Task: estimate the r2SCAN on r2SCAN+rVV10 geometries result for the reaction Ti-O + CH3OH → Ti-OCH3 + H-O of one molecule with one Ti-O bond in TiO2 (amorphous) (bond selected as typical, Ti–O distance 1.95 Å, first shell of 6 O for the attacked Ti and 3 Ti for the leaving O, Ti–O–Ti angles involving the bond 107°, 135°) (remark: barely checked against measurements; a learned potential made the glass; other bonds change too; probably about 0.2 eV too low, to judge by coupled cluster on molecules; the search is unsure in glasses with a metal; the attacked bond doesn't fully break; a higher saddle may lie on the way).
Answer: transition-state energy (relative to the free gas and the empty glass) 4.28 eV

Q: What does r2SCAN+rVV10 give for the reaction Si-H + HCl → Si-Cl + H2 of one molecule with one Si-H bond in a-Si:H with 10 at.% H (H12Si108 model) (representative 1.49 Å Si–H bond, attacked Si with 2 H + 2 Si neighbours, leaving H with 1 Si) (remark: barely checked against measurements; a learned potential made the glass; some cells of the glass have a lower form; probably about 0.2 eV too low, to judge by coupled cluster on molecules)?
A: The transition-state energy (relative to the free gas and the empty glass) is 1.58 eV.

Q: What does PBE0-D3(BJ) on r2SCAN+rVV10 geometries give for the reaction Zn-O + H2 → Zn-H + H-O of one molecule with one Zn-O bond in Zn2SiO4 (amorphous) (site: one bond selected for low TS energy, length: 3.4 Å, attacked Zn neighbours: 3 O, leaving O neighbours: 1 Si + 1 Zn, angles to the bond at O: 107°, 120°) (remark: barely checked against measurements; a learned potential made the glass; other bonds change too; probably about 0.2 eV too low, to judge by coupled cluster on molecules; the search is unsure in glasses with a metal; reducing the cations instead may be far more favourable; the attacked bond doesn't fully break; counted from a lower form of the glass)?
A: The transition-state energy (relative to the free gas and the empty glass) is -0.01 eV.

Q: What does PBE0-D3(BJ) on r2SCAN+rVV10 geometries give for the reaction Si-O + NH3 → Si-NH2 + H-O of one molecule with one Si-O bond in densified a-SiO2 (single typical site: bond length 1.62 Å, Si under attack with 4 O neighbors, departing O with 2 Si neighbors and a bond angle of 137°) (remark: barely checked against measurements; the glass is a bond-switching model; probably about 0.2 eV too low, to judge by coupled cluster on molecules; the attacked bond doesn't fully break)?
A: The transition-state energy (relative to the free gas and the empty glass) is 2.37 eV.